Computed values

rev-vdW-DF2 run on atomic H on Mo3Si(110), Si termination, precovered by 17.7 H per nm², slab area 1.35 × 10⁻¹⁴ cm² per cell (remark: the layer rearranges into a higher form than its reference, and a lower one may exist; an adsorbed state may be short-lived; the search may have missed a lower arrangement of the layer) finished: minimum adsorbate–surface H–Si distance = 1.49 Å
rev-vdW-DF2 run on H* on I-precovered, Ni/Si-terminated NiSi(111) (5.2 I/nm²), slab area 1.16 × 10⁻¹⁴ cm² per cell finished: minimum adsorbate–surface H–Si distance = 1.50 Å
rev-vdW-DF2 run on adsorbed H atom on the Si-terminated (112) surface of tetragonal MoSi2 carrying 2.4 preadsorbed (CH3)3CN per nm², slab area 1.65 × 10⁻¹⁴ cm² per cell finished: minimum adsorbate–surface H–Si distance = 1.52 Å